Simulation summary

[DFT (r2SCAN)] Ra2YRuO6 [Fm-3m, #225]: formation energy = -2.68 eV per atom
[r2SCAN+rVV10] K2SrSnTe4 [I-42m, #121]: formation energy = -1.11 eV per atom
[DFT (r2SCAN)] CaMg4Zn [Pmma, #51]: formation energy = -0.10 eV per atom
[r2SCAN+U] BiNiV2O8 [P-3m1]: formation energy = -1.79 eV per atom
[DFT (r2SCAN)] HfPdZn [P4/mmm, #123]: formation energy = -0.55 eV per atom
[DFT (r2SCAN)] NaBaGaS3 [Pnma, #62]: formation energy = -1.60 eV per atom
[DFT (r2SCAN)] Pb2(CO3)Cl2 (lead carbonate chloride) [P4/mbm, #127]: formation energy = -1.47 eV per atom
[DFT (r2SCAN)] BaSrAuGe3 [Fmmm, #69]: formation energy = -0.72 eV per atom